compound & space group & case & method & remark & conduction band minimum below the vacuum level [eV] & expt. \\
\hline
Hg$_3$AsSe$_3$SI & P6$_3$mc & two-dimensional (2D) nanosheet, 3L & HSE06@PBE & doubtful & 3.7 & - \\
rutile TiO$_2$ (101) surface & - & d$_{slab}$ = 9.9 Å & HSE03 & - & 4.2 & TiO2 (rutile, P42/mnm): electron affinity 3.9 eV (approximate) \\
Li$_2$SnN$_2$ (11-20) surface & P-3m1 & d$_{slab}$ = 4.9 Å & r2SCAN & - & 3.6 & - \\
PbSnSTe & R3m & (11-20) surface, 8.6 Å film & HSE06 & - & 3.5 & - \\
Rh2O3 & R-3c & (0001) surface, 9.4 Å film & HSE06 & - & 4.2 & - \\
Cd$_2$ZnSSe$_2$ (100) surface & I-4m2 & d$_{slab}$ = 8.4 Å & r2SCAN & - & 4.0 & - \\
rutile-type SiO$_2$ (100) surface & - & d$_{slab}$ = 18.9 Å & PBEsol & - & 3.8 & SiO2 (amorphous): electron affinity 0.9 eV (300 K, approximate) \\
CrAsBr & P3m1 & sheet, 1 layer & rev-vdW-DF2 & doubtful & 5.0 & - \\
WMoTe$_4$ & Cm & two-dimensional (2D) nanosheet, 2L & HSEsol & doubtful & 3.8 & - \\
SnSiS$_2$Se$_2$ & Pm & two-dimensional (2D) nanosheet, 2L & r2SCAN+D3(BJ) & doubtful & 5.4 & - \\
HfO2 & Pca21 & (100) surface, 5.2 Å film & AM05 & - & 3.1 & HfO2 (phase not stated): electron affinity 2.5 eV \\
wurtzite SiGe & P63mc & (10-10) surface, 6.8 Å film, hydrogen-capped & PBE & - & 3.5 & - \\